Li2Er8H8S9 (space group R-3m) by DFT (PBEsol) → mean surface energy of the equilibrium shape 0.64 J/m², share of the equilibrium shape on its main form of face 61 %, flatness of the equilibrium shape 2.88, elongation of the equilibrium shape 1, sphericity of the equilibrium shape 0.72, formation energy of a 5 nm particle -1.517 eV per atom
YRu2P2 (space group I4/mmm), (001) facet by RPBE → adsorption energy of N by RPBE -0.85 eV
RbKSiF6 (space group F-43m) by r2SCAN meta-GGA → energy of formation -3.41 eV per atom
cubic (3C) SiC layer with a thickness of 10 µm and a doping density of 3.5 × 10¹⁵ cm⁻³ by Band-to-band tunnelling model with HSE06 gap and PBE momentum matrix elements (remark: an upper limit) → log10 of the tunnelling current at breakdown -20 A/cm²